| compound | space group | case | theory | remark | highest Γ-point phonon frequency [cm^-1] |
|---|---|---|---|---|---|
| BaAg2SiSe4 | I-42m | +1.5% biaxial strain in the (001) plane | PET-OMAD-S (machine-learned potential) | without LO-TO splitting | 395 |
| beta-copper(I) tetraiodomercurate(II) | I-42m, no. 121 | under uniaxial strain of +3% in the [001] direction | MACE-MPA-0+D3(BJ) (machine-learned potential) | without LO-TO splitting | 141 |
| Li2CdSiSe2STe | Cm | - | DFT (r2SCAN) | without LO-TO splitting | 491 |
| ordered Cd0.25Hg0.75Te | P-4m2, no. 115 | using the MgHg3Te4 cell parameters | N12 | without LO-TO splitting | 144 |